PBEsol run on InPO4 (I41/amd) finished: formation energy per atom = -2.08 eV/atom
HSE06 run on Zr6N (P-31m) finished: formation energy per atom = -0.58 eV/atom
SevenNet-l3i5 (machine-learned potential) run on LiRuBr6 (R-3) (remark: not the ground state) finished: formation energy per atom = -0.56 eV/atom
GAM run on PtNiSi (P42/mmc) finished: formation energy per atom = -0.58 eV/atom
PBEsol run on Ag2LuGaSe4 (I-4) finished: formation energy per atom = -0.67 eV/atom
SCAN run on AgScGeO4 (I-4) (remark: doubtful: it includes the strain energy of another functional's geometry) finished: formation energy per atom = -2.10 eV/atom
PBEsol run on Li2ZnPbO4 (I-42m) finished: formation energy per atom = -1.49 eV/atom
SCAN+rVV10 run on ZrSnPtS4Se2 (Cm) finished: formation energy per atom = -0.87 eV/atom
MS-B86bl run on Mg2BC2 (I4/mmm) finished: formation energy per atom = 0.15 eV/atom
mBEEF run on MoFe2ScN (P4/mmm) (remark: not the ground state) finished: formation energy per atom = -0.14 eV/atom
PBEsol run on Mg3Rh3In (R-3m) finished: formation energy per atom = -0.44 eV/atom
PET-OMAD-S+D3(BJ) (machine-learned potential) run on Hg7S6Se (R3m) finished: formation energy per atom = -0.22 eV/atom
HSE06 run on CaCdGe (P4/nmm) finished: formation energy per atom = -0.47 eV/atom
SevenNet-0 (machine-learned potential) run on HfPdAl2 (P4/mmm) finished: formation energy per atom = -0.60 eV/atom
N12 run on Au3ZnGa2 (P4/mmm) (remark: doubtful: it relaxed to a cell whose proportions differ from the given one's by over 8%) finished: formation energy per atom = -0.17 eV/atom
PBEsol run on TiMoGe (P4/nmm) finished: formation energy per atom = -0.24 eV/atom
HSE06 run on AgAu (P4/nmm) (remark: doubtful: it includes the strain energy of another functional's geometry) finished: formation energy per atom = -0.02 eV/atom; vs experiment: Ag0.5Au0.5 (alloy, Fm-3m): formation enthalpy -0.95 kcal/mol (solid solution)
MACE-MPA-0 (machine-learned potential) run on W5MoN6 (P-6m2) finished: formation energy per atom = -0.29 eV/atom
PBEsol run on Ba2MgAs2 (Cmc21) finished: formation energy per atom = -1.06 eV/atom
GAM run on CSn3 (P3m1) finished: formation energy per atom = 0.59 eV/atom
OFR2 run on LaYGeSe (R3m) finished: formation energy per atom = -1.56 eV/atom
rMS-RPBEl run on Hg3ZnS3Te (Pm) finished: formation energy per atom = -0.19 eV/atom
r2SCAN run on TaTiRu3Co3 (P4mm) finished: formation energy per atom = -0.12 eV/atom
r2SCAN run on ordered Sn0.25Si0.375Ge0.375 (Pm) finished: formation energy per atom = 0.12 eV/atom